We ran PBEsol ΔSCF on HSE06 geometries on a Zr atom (bonded to 6 O at 2.06 to 2.21 Å and 1 F at 2.07 Å; bonded to the added F; 1.6 Å into the orthorhombic Hf0.5Zr0.5O2 from the interface) at an O vacancy with added F (charge +1; 0.7 Å into the orthorhombic Hf0.5Zr0.5O2 from the interface) in a stack of orthorhombic Hf0.5Zr0.5O2(100) on amorphous SiO2 (remark: atoms' shifts narrowly missed their lab check; one small model of the interface; the alloy is an ordered stand-in) and found that its core-level Zr 3d binding-energy shift (relative to the mean line inside the orthorhombic Hf0.5Zr0.5O2 without the defect) is 0.43 eV, its initial-state part of the Zr 3d shift (relative to the mean line inside the orthorhombic Hf0.5Zr0.5O2 without the defect) is 0.30 eV and its final-state (screening) part of the Zr 3d shift (relative to the mean line inside the orthorhombic Hf0.5Zr0.5O2 without the defect) is 0.13 eV.